MoNbSi(001) surface (Pnma), 16.1-Å-thick slab; HSE06; work function 4.5 eV